DFT results

Co2CuAl3(110) surface (space group #123), 10.0 Å thick film; HSE06; net magnetization: 0.34 μB per atom
ordered Cd0.4Zn0.6S (space group #8); HISS; computed Eg^dir: 3.140 eV
ilmenite-type LiNbO3, substitutional Co on the Li site, 12.5% Co-doped; HSE06 (remark: doubtful); computed maximum bandgap in the neighbourhood of the Fermi energy: 1.611 eV; vs expt.: undoped LiNbO3 (R3c): optical gap 3.7 eV (single crystal)
Sr2Ag2PBi (space group P3m1); HSE06 (remark: doubtful: it includes the strain energy of another functional's geometry); ΔHf: -0.70 eV/atom
Pd7Al (space group #225), neutral Pd-site vacancy (next to 2 Al and 10 Pd), 32-site supercell; r2SCAN; electronic density of states near the Fermi level (within about 0.4 eV): 1.077 states/eV per atom
UAgCu4 (space group #216); r2SCAN (remark: not the ground state); electronic density of states near the Fermi level (within about 0.4 eV): 0.959 states/eV per atom; spin polarization around the Fermi energy: 51.57 %; maximum site-projected spin moment: 2.137 μB
Y6BiSe5 (space group #12); r2SCAN+SOC; computed energy band gap: 0.00 eV
YScO3 (space group #62); HSE06; computed maximum bandgap in the neighbourhood of the Fermi energy: 6.373 eV; computed energy gap between occupied and unoccupied states: 6.373 eV; vs expt.: YScO3 (amorphous): band gap 6.0 eV (film)
BaInTaO5, (110) film, about 11 Å thick (on the ordered crystal's own axes), with Ra for the outermost Ba; PBEsol; ionisation energy: 5.14 eV
La4Y4Sc (space group I4/mmm); HSE06; computed energy band gap: 0.00 eV
LaAsS (space group Pnma), neutral La vacancy, 48-atom cell, from the pure elements; MACE-MPA-0+D3(BJ) (machine-learned potential); formation energy: 6.67 eV
Ti2V2C3 (space group C2/m); SG4; electronic density of states near the Fermi level (within about 0.4 eV): 0.439 states/eV per atom
Hf6TiN7 (space group #139), substitutional C on the N site (site 3 of 4), 7.14% C-doped; r2SCAN; electronic density of states near the Fermi level (within about 0.4 eV): 0.318 states/eV per atom
perovskite-type CdGeO3(100) surface, 10.6 Å thick film; r2SCAN; ionisation energy: 6.27 eV
TaVMoC2 (space group #160), neutral Mo antisite on the vanadium site, 35-atom supercell, referenced to the pure elements; r2SCAN+SOC; formation energy: 1.36 eV
Y4SnSbSeS (space group #10); r2SCAN+SOC; volume per atom: 26.4 Å^3/atom